First-principles data

Rh₂BiSb in Pmn2₁ was studied in DFT-r2SCAN, where its density equals 11.38 g/cm³, its energy above competing phases equals 14 meV/atom, its cohesive energy equals 4.28 eV/atom and its states at Fermi level equals 0.38 per eV per atom.
Within the Bethe-Salpeter equation (on r2SCAN's bands), LiBO₂ in Pna2₁ is found to have a binding energy of the lowest singlet exciton by the Bethe-Salpeter equation of 1.429 eV, a height of the first bright exciton above the lowest singlet of 195 meV, a separation of the lowest singlet from the first that isn't dark of 195 meV and a height of the lowest singlet exciton above the lowest triplet of 249.5 meV.
Within DFT-r2SCAN, L12 LaTl₃ in Pm3̄m is found to have a formation energy of -0.43 eV per atom. In the lab, LaTl3 (Pm-3m) shows a formation enthalpy of -43.27 kcal/mol (AuCu3 type, 298 K, DTA).
Hf₃Ir₃Ge₂ in Cmcm was studied in DFT-r2SCAN, where its calculated band gap equals 0.00 eV.
Zr₂Re₃Co in R3̄m was studied in DFT-r2SCAN, where its largest atomic moment equals 1.64 μB, its magnetisation equals 0.24 T, its size of the spin polarisation at Fermi level equals 12 % and its lead of parallel spins over the best other order equals 19.9 meV per magnetic atom.
Within DFT-r2SCAN, ordered inverse spinel Mg₂TiO₄ is found to have a density of 3.55 g/cm³, an energy above competing phases of 5 meV/atom and a cohesive energy of 5.94 eV/atom. When it is measured, the density is 3.52 g/cm³ (tetragonal).
Within DFT-r2SCAN, Pa₃As₄ in I4̄3d is found to have a volume of 22.7 Å³ per atom.
Within r2SCAN linear response, mean field, rhombohedral Y₂Fe₁₇ in R3̄m (transition: Curie) is found to have a mean-field Curie temperature by linear response of 2107 K.
Within DFT-r2SCAN, BaCaRhH₅ in P4/nmm is found to have a formation energy of -0.64 eV per atom.
TlOBr in Pmmn was studied in vdW-DF3-opt2, where its formation energy equals -0.64 eV per atom.
Within r2SCAN+D4, (N₂S₃)(AsF₆)₂ in P1 is found to have a formation energy of -1.60 eV per atom.
Sr₂MnFeO₆ in C2/m was studied in DFT-r2SCAN, where its volume equals 11.8 Å³ per atom.
Within r2SCAN+U, Fe3Sb2O10 in C2 is found to have a net magnetic moment of 0.00 μB per atom.
RbReO4 in I-42m was studied in optB86b-vdW, where its formation energy equals -1.98 eV per atom. Experimentally, RbReO4 (I41/a) has a formation enthalpy of -256.9 kcal/mol (298 K).
CdCl2 in P63mc was studied in r2SCAN+rVV10, where its shear modulus equals 11 GPa and its Young's modulus equals 30 GPa.
Within r2SCAN+rVV10, Zn₂SeS in P4̄m2 is found to have a density of 4.81 g/cm³, an energy above competing phases of 10 meV/atom and a cohesive energy of 3.16 eV/atom.
RbVMo2O8 in P-3m1 was studied in DFT-r2SCAN, where its volume equals 17.3 Å³ per atom.
LiCr₂MoO₆ in P1 was studied in DFT-PBE, where its largest atomic moment equals 2.17 μB, its magnetisation equals 0.00 T and its lead of parallel spins over the best other order equals -24 meV per magnetic atom.
LiNdPb6 in Fm-3m was studied in the free ion's multiplets, where its free f ion's effective moment at 300 K equals 3.7 μB.
Within DFT-r2SCAN, Li3CaCd6 in P6/mmm (no spin) is found to have a formation energy of -0.20 eV per atom.
Within DFT-r2SCAN, Hf3Re2Si3C in P63/mcm is found to have a density of 12.76 g/cm³, an energy above competing phases of 133 meV/atom, a cohesive energy of 6.89 eV/atom and a states at Fermi level of 0.40 per eV per atom.
Sr₂InTcO₆ in P4/m was studied in DFT-r2SCAN, where its density equals 6.12 g/cm³, its energy above competing phases equals 32 meV/atom and its cohesive energy equals 5.28 eV/atom.
Within HSEsol, TlInSe₂ in I4̄m2 is found to have a calculated least direct gap of 1.82 eV, a density of 7.03 g/cm³ and an energy above competing phases of 39 meV/atom. When TlInSe2 (TlSe type, I4/mcm) is measured, the smallest direct gap is 1.36 eV (single crystal, forbidden direct transition fit, optical absorption). When TlInSe2 (tetragonal, I4/mcm) is measured, the density is 7.18 g/cm³ (single crystal, 293 K).
Within DFT-r2SCAN, W₃MoO₈ in P1 (NSP calculation) is found to have a shear modulus of 118 GPa and a Young's modulus of 309 GPa.